compound, symmetry, case, method, remark, result
tetragonal Al3Ti, I4/mmm, "D0₂₂, ideal shear in the (010)[100] system, relaxed (other stresses zero)", r²SCAN, -, volume strain εV under 21% applied shear strain 5.0 %; volume strain εV under 24.5% applied shear strain 6.4 %; volume strain εV under 28% applied shear strain 8.0 %
hexagonal NbSi2, P6_222, "C40 phase, pure shear stress on the (0001) plane in the [01-10] direction", r²SCAN, -, volume strain εV under 1.4% applied shear strain 0.0 %; volume strain εV under 3.5% applied shear strain 0.0 %; volume strain εV under 7% applied shear strain 0.0 %; volume strain εV under 10.5% applied shear strain 0.2 %; volume strain εV under 14% applied shear strain 0.4 %; volume strain εV under 17.5% applied shear strain 0.7 %
Co, P63/mmc, "under a constant hydrostatic pressure of 4 GPa, in shear on (0001) along [1-100], other stresses relaxed, stress and strain counted from the hydrostatic state", GGA-PBEsol, -, volume strain εV under 14% applied shear strain 0.9 %
Ga2O3, R-3c, "corundum-type structure, in tension along [2-1-10], other stresses relaxed", r²SCAN, -, volume change at 1% tensile strain 0.4 %; volume change at 2.5% tensile strain 1.0 %; volume change at 5% tensile strain 2.2 %; volume change at 7.5% tensile strain 3.5 %; volume change at 10% tensile strain 4.9 %
tetragonal SnO2, P4_2/mnm, "rutile-type, [001] shear of (010) planes, otherwise stress-free", r²SCAN, -, volume strain εV under 42% applied shear strain 1.6 %; volume strain εV under 43.8% applied shear strain 2.0 %; volume strain εV under 45.5% applied shear strain 2.5 %; volume strain εV under 47.2% applied shear strain 3.1 %; volume strain εV under 49% applied shear strain 4.3 %
hexagonal BN, P6_3/mmc, "layered hexagonal form, shear on (10-10) in [-12-10], remaining stress components zero", r2SCAN+rVV10, -, volume strain εV under 1.4% applied shear strain 0.0 %
cubic AlAs, F-43m, "constant hydrostatic P = −2 GPa, tension ∥ [100], other σij relaxed, σ and ε referenced to the state under P alone", r²SCAN, -, volume change at 15% tensile strain 7.8 %; volume change at 17.5% tensile strain 9.5 %; volume change at 20% tensile strain 11.4 %; volume change at 22.5% tensile strain 13.4 %; volume change at 25% tensile strain 15.6 %; volume change at 27.5% tensile strain 17.7 %
cubic CoSi, P2_13, "B20 structure, (001)[110] shear, other stresses relaxed", r²SCAN, -, volume strain εV under 21% applied shear strain 2.3 %; volume strain εV under 24.5% applied shear strain 3.0 %
hexagonal WC, P-6m2, "WC structure, sheared on the (0001) plane in the [1-100] direction with 4 GPa superimposed hydrostatic pressure, other stresses relaxed, stress and strain measured from the pressurized state", r²SCAN, -, volume strain εV under 15.7% applied shear strain 1.7 %; volume strain εV under 17.5% applied shear strain 2.2 %; volume strain εV under 21% applied shear strain 3.2 %
hexagonal ZrB2, P6/mmm, "AlB2-type, uniaxial tension along [10-10], other stress components relaxed", r²SCAN, -, volume change at 12.5% tensile strain 7.3 %
Mo, Im-3m, "ordered alloy with scandium at a site fraction x = 1/16 on the molybdenum sublattice, uncharged Mo15Sc ordered cell, symmetry Pm-3m, pulled along [100] under uniaxial stress", r²SCAN, -, volume change at 13.9% tensile strain 5.8 %; volume change at 15% tensile strain 6.0 %; volume change at 16.2% tensile strain 6.2 %; volume change at 17.5% tensile strain 6.4 %
cubic Ag, Fm-3m, "under uniaxial tension along [111], all other stress components relaxed", r²SCAN, -, volume change at 1% tensile strain 0.4 %; volume change at 2.5% tensile strain 1.0 %; volume change at 5% tensile strain 2.4 %; volume change at 7.5% tensile strain 3.8 %
hexagonal HfB2, P6/mmm, "AlB2-type, uniaxial tension along [0001], other stress components relaxed", r²SCAN, -, volume change at 15% tensile strain 10.5 %; volume change at 17.5% tensile strain 12.4 %; volume change at 20% tensile strain 14.3 %; volume change at 22.5% tensile strain 16.2 %; volume change at 25% tensile strain 18.3 %; volume change at 27.5% tensile strain 20.4 %
CdTe, F-43m, in hydrostatic tension, r²SCAN, -, ΔV/V0 at an average linear strain of 0.8% 2.4 %; ΔV/V0 at an average linear strain of 2% 6.1 %; ΔV/V0 at an average linear strain of 4% 12.5 %; ΔV/V0 at an average linear strain of 6% 19.1 %; ΔV/V0 at an average linear strain of 8% 26.0 %; ΔV/V0 at an average linear strain of 10% 33.1 %
cubic AlCo, Pm-3m, "under (123)[11-1] shear, all other stress components relaxed", r²SCAN, "run without spin, though a magnetic state lies lower at the highest stress", volume strain εV under 1.4% applied shear strain 0.0 %; volume strain εV under 3.5% applied shear strain 0.1 %; volume strain εV under 7% applied shear strain 0.3 %; volume strain εV under 10.5% applied shear strain 0.7 %; volume strain εV under 14% applied shear strain 1.2 %; volume strain εV under 17.5% applied shear strain 1.9 %
SiO2, P41212, "α-cristobalite structure, in tension along [110], other stresses relaxed", r²SCAN, "the structure may change to another form before the highest stress; past the peak, where the crystal may have given way; past the first instability in r2SCAN", volume change at 55% tensile strain 14.7 %